CHGNet 0.3.0 (machine-learned potential) gives CoMn (space group P3m1) (-1.2% biaxial strain in the (10-10) plane) a V/N of 10 Å^3/atom. HSE06+D3 predicts that Xe (space group #229) has a V/N of 73 Å^3/atom. HSE06 predicts that Sr₂ZrPbO₆ (space group #12) has a V/N of 14 Å^3/atom. PBEsol predicts that Ba2SrCu3As3 (space group R32) (-0.5% uniaxial strain along [11-20]) has a V/N of 23 Å^3/atom.